Computed values

According to GGA-PBE, SiGe in Pmma (uniaxial strain ε = +1.2% along [001]) has a cell volume per atom of 22.1 Å^3/atom.
According to WC, Mn₆InSnC₂ in P4/mmm (remark: doubtful: it includes the strain energy of another functional's geometry) has an E_f of -0.05 eV per atom.
At the optB88-vdW level, MnFeSe2 in P-3m1 (-1.6% uniaxial strain along [0001]) shows an average band velocity magnitude at EF of 2.861 10⁵ m/s and a largest atomic spin magnetic moment of 3.752 Bohr magnetons.
At the GGA-PBE level, Hf₃Zr₃N₄O₆ in Cm (remark: doubtful) shows a harmonic mean of the directional hole effective masses of 1.464 m_e.